Calculated properties

crystal, system, method, remark, Em for migration 10 Å away from the lowest-energy site [eV]
interstitial Co in amorphous HfO2, "net charge 0, mean of the cells", DD-PBE0 on r2SCAN geometries, not checked against measurements; a learned potential made the glass; a lower path may be missing, 2.03